First-principles data

Sn_Ga with added F near the a-Al2O3/a-InGaZnO4 interface, distance from interface 1 into the amorphous InGaZnO4: 0.6 Å / r²SCAN (remark: one site in one model; the passivant doesn't stay bonded at the defect; its depth differs with its charge; not checked against measurements) / binding energy relative to interstitial F 6.3 Å into amorphous InGaZnO4, bound positive, Fermi level at the amorphous InGaZnO4 valence band edge: 0.60 eV / F binding energy relative to interstitial F 6.3 Å into a-InGaZnO4, positive if bound, E_F at midgap of a-InGaZnO4: 0.60 eV / E_B, positive when bound, relative to interstitial F 6.3 Å deep in amorphous InGaZnO4, E_F = E_CBM of amorphous InGaZnO4: 0.60 eV